First-principles data

Ru₂LaMgGe₂ (space group P4mm), neutral Ge_Ru center, 24-atom host supercell
functional: MS1
DOS near EF (about ±0.4 eV): 0.454 states/eV per atom

MgTi2Nb (space group P4/mmm), (110) surface, 11.7 Å film
functional: HSE06
theoretical VBM–CBM gap: 0.00 eV

In₂NaI₃ (space group Immm), (001) surface, film 7.2 angstroms in thickness
functional: HSE06
ionization energy: 5.45 eV

AlNiNO (space group P4/nmm), (100) surface, film 7.1 angstroms in thickness
functional: r2SCAN
surface energy: 0.96 J m⁻²

MnV₂Ti (space group Immm), (100) surface, film 4.4 angstroms in thickness
functional: PBEsol+DMFT
largest long-lived d-shell local moment in the paramagnetic state: 3.282 Bohr magnetons
largest instantaneous d-shell magnetic moment: 3.497 Bohr magnetons

Cu₂ThP₂ (space group P3̄m1), (112̄0) surface, film 4.0 angstroms in thickness
functional: HSE06
ionization energy: 3.68 eV

Ba2CaS3 (space group P-3m1), La substituting for Ba, 12.5% La
functional: PBEsol+D3
theoretical widest band gap in the vicinity of the Fermi level: 1.874 eV
theoretical energy separation between the highest filled and lowest empty states: 0.000 eV

AuBa₂O₂Br (space group R3̄m)
functional: SCAN+rVV10
remark: doubtful
hole eff. mass (directional harmonic avg.): 4.363 m_e

CsClF6 (space group R-3)
functional: r2SCAN
remark: doubtful
electron effective mass m*: 3.13 m_e

Si₉C (space group I4̄), neutral Fᵢ center, Si-rich environment, 30 atoms per supercell
functional: HSE06
remark: doubtful: it includes the strain energy of another functional's geometry
formation enthalpy: -1.37 eV

strontium tungstate (SrWO₄) (space group C2/c)
functional: r2SCAN
cell parameter a: 7.696 Å
b lattice parameter: 11.94 Å
cell length c: 5.442 Å

AlCu₂Pt₂ (space group R3̄m), neutral V_Al center, 35-atom supercell, elemental reference states
functional: r2SCAN+rVV10+SOC
remark: doubtful: it includes the strain energy of another functional's geometry
formation enthalpy: 1.21 eV

PtSrGe (space group P2₁3)
functional: r2SCAN
mean atomic volume: 24.2 Å^3/atom

ordered GaP₀.₆₂₅Sb₀.₃₇₅ (space group R3), neutral P_Ga center (next to 2 P and 2 Sb), 32-atom supercell, elemental reference states
functional: optPBE-vdW
remark: doubtful: it includes the strain energy of another functional's geometry
formation enthalpy: 1.45 eV

Ni₂Mo (space group P6/mmm)
functional: HSE06
DOS near EF (about ±0.4 eV): 0.628 states/eV per atom

K2O6IBr (space group R3m)
functional: PBEsol
Debye temperature derived from elastic moduli: 257.7 K

Ti4C3Ge (space group P63/mmc), In substituting for Ge, 25% In
functional: HSE06
DOS near EF (about ±0.4 eV): 0.223 states/eV per atom

Au₂RhY (space group I4/mmm), neutral Rhᵢ center, 36-atom supercell, elemental reference states
functional: PET-OMat-S (machine-learned potential)
formation enthalpy: 3.28 eV

Hg6S5Se (space group Cm)
functional: PBEsol
mean atomic volume: 26.1 Å^3/atom

In₃Sr₉O₂ (space group P3̄m1), Ba_Sr center (12-fold site), substitution level 1/18
functional: AM05
remark: doubtful: it includes the strain energy of another functional's geometry
ΔE_sub: 0.07 eV

PdPt₄Zr (space group Cmcm)
functional: r2SCAN+SOC
remark: doubtful: it includes the strain energy of another functional's geometry
ΔHf: -0.73 eV atom⁻¹

Nb₃Si₂ (space group P4/mbm), Pt_Si center, substitution level 1/12
functional: vdW-DF-cx
DOS near EF (about ±0.4 eV): 0.527 states/eV per atom

IrMnZrSi (space group F4̄3m)
functional: DD-PBE0
theoretical VBM–CBM gap: 0.94 eV

Fe₂MnGe (space group F4̄3m), (110) surface, film 6.0 angstroms in thickness
functional: r2SCAN
theoretical VBM–CBM gap: 0.00 eV